Computed values

| Formula | Space group | Case | Method | Remark | Net spin on the atom (in its Voronoi cell) [electrons] |
|---|---|---|---|---|---|
| baddeleyite-type hafnium oxide | - | Nb–vacancy defect pair (Nb_Hf–V_O), charge -1, spin 1, on the O site with 4 Hf at a mean 2.20 Å, about C1 symmetry, nucleus: Hf with 7 O at 2.04 to 2.26 Å, 3.41 Å from the atom with the most spin | DD-PBE0 on HSE06 geometries | - | 0.007 |
| 3C-SiC | F-43m | Be on Si's site, 3C polytype, charge -1, spin 1/2, about C3v symmetry, nucleus: Si with 4 C at 1.86 to 1.90 Å, 4.87 Å from the atom with the most spin, mean of 3 alike | PBEsol on HSE06 geometries | - | 0.009 |
| monoclinic zirconia | P21/c | Cl–Ga defect pair (Cl_O–Ga_Zr), charge -1, spin 1/2, on the O site with 3 Zr at a mean 2.09 Å, about C1 symmetry, nucleus: Zr with 7 O at 2.03 to 2.32 Å, 3.97 Å from the atom with the most spin | r2SCAN on HSE06 geometries | this charge is never the stable one | 0.029 |
| ordered Hf0.5Zr0.5O2 | Pc | La–W defect pair (La_Zr–W_Hf), polar orthorhombic phase, Hf and Zr in alternate (001) planes, charge -2, spin 3/2, about C1 symmetry, nucleus: O with 1 Hf at 2.03 Å and 2 Zr at 2.04 to 2.15 Å, 2.85 Å from the atom with the most spin | r2SCAN on HSE06 geometries | - | 0.039 |
| silicon-I | - | Ga–S defect pair (Ga_Si–S_Si), charge 0, spin 1/2, about C3v symmetry, nucleus: Si with 4 Si at 2.35 to 2.36 Å, 3.86 Å from the atom with the most spin, mean of 3 alike | r2SCAN on HSE06 geometries | probably depends on the cell's size | 0.009 |
| corundum (alumina) | - | Co incorporated on the Al sublattice (Co_Al), charge +1, spin 1/2, about C3 symmetry, nucleus: Co with 6 O at 1.86 to 1.90 Å, part of the defect and with the most spin | r2SCAN on HSE06 geometries | - | 0.888 |